Simulation summary

Crystal; Case; Functional; Remark; Result
tetragonal (P42/nmc) Hf0.5Zr0.5O2 with Sr on 6.25% of the cation sites and compensating vacancies on 3.12% of the O sites; clamped to the polar phase's (111) plane at +2% biaxial strain, in its own lowest orientation, one quasi-random Hf15Zr15Sr2O62 cell; PBEsol; "the same calculation in r2SCAN+rVV10 missed its lab check; the tetragonal cell is distorted, and is tetragonal only on average"; "mean static permittivity (at fixed strain) 35.8; static permittivity normal to the film (at fixed strain, with its fourfold axis at about 55° to the film's normal) 26.0; lowest principal static permittivity (at fixed strain) 23.9; middle principal static permittivity (at fixed strain) 27.8; highest principal static permittivity (at fixed strain) 55.7"
P21/c Hf₀.₅Zr₀.₅O₂ with 6.25% of the cations replaced by Ti; -3% biaxial strain relative to the polar phase's (001) plane, lowest-energy orientation for this phase, one Hf₁₅Zr₁₅Ti₂O₆₄ SQS cell; r²SCAN+rVV10; not checked against measurements; "mean static permittivity (at fixed strain) 18.5; static permittivity normal to the film (at fixed strain, with its long axis along the film's normal and its twofold axis in the film's plane) 15.7; mean optical permittivity 4.90; lowest principal static permittivity (at fixed strain) 15.3; middle principal static permittivity (at fixed strain) 19.6; highest principal static permittivity (at fixed strain) 20.7"
P42/nmc tetragonal HfO₂ containing 6.25% cerium on the metal sites; stress-free, Hf₃₀Ce₂O₆₄ SQS supercell, one configuration; HSE06; "the same calculation in r2SCAN+rVV10 missed its lab check; functionals disagree widely"; "mean static permittivity (at fixed strain) 79.0; lowest principal static permittivity (at fixed strain) 18.5; middle principal static permittivity (at fixed strain) 106.7; highest principal static permittivity (at fixed strain) 111.6"
tetragonal (P42/nmc) ZrO2 with Si on 12.5% of the cation sites, with the dopants filling adjacent cation planes in turn, normal to the polar phase's c axis; stress-free, Zr28Si4O64 cell; HSE06; "the same calculation in r2SCAN+rVV10 missed its lab check; the tetragonal cell is distorted, and is tetragonal only on average"; "mean static permittivity (at fixed strain) 28.9; lowest principal static permittivity (at fixed strain) 19.1; middle principal static permittivity (at fixed strain) 32.9; highest principal static permittivity (at fixed strain) 34.7"
polar Pca2₁ phase of Hf₀.₅Zr₀.₅O₂ with 12.5 cat.% Y and compensating vacancies on 3.12% of O sites; (111) film, 0% epitaxial strain, one Hf₁₄Zr₁₄Y₄O₆₂ SQS supercell; LDA; not checked against measurements; "mean static permittivity (at fixed strain) 25.1; static permittivity normal to the film (at fixed strain) 25.9; mean optical permittivity 5.14; static permittivity along the long axis a (at fixed strain) 20.9; static permittivity along b (at fixed strain) 25.2; static permittivity along the polar axis c (at fixed strain) 29.3"
6.25% Si-substituted polar orthorhombic ZrO₂ (Pca21) with layer-by-layer dopant filling of adjacent cation planes normal to b; supercell of Zr₃₀Si₂O₆₄, σij = 0 for all components; r²SCAN+rVV10; -; "mean static permittivity (at fixed strain) 28.0; static permittivity along the long axis a (at fixed strain) 20.7; static permittivity along b (at fixed strain) 28.5; static permittivity along the polar axis c (at fixed strain) 34.9"
zinc-doped ZrO₂, monoclinic P21/c polymorph, 9.38% cation-site substitution, 4.69% of O sites vacant as compensation; stress-free, Zr₂₉Zn₃O₆₁ SQS supercell, one configuration; r2SCAN; -; "mean static permittivity (at fixed strain) 19.8; lowest principal static permittivity (at fixed strain) 17.3; middle principal static permittivity (at fixed strain) 20.9; highest principal static permittivity (at fixed strain) 21.3"
polar orthorhombic (Pca21) HfO2 with Gd on 6.25% of the cation sites, Ti on 3.12% of the cation sites and compensating vacancies on 1.56% of the O sites; stress-free, one quasi-random Hf29Gd2TiO63 cell; HSE06; -; "mean static permittivity (at fixed strain) 23.1; static permittivity along the long axis a (at fixed strain) 19.1; static permittivity along b (at fixed strain) 23.6; static permittivity along the polar axis c (at fixed strain) 26.5"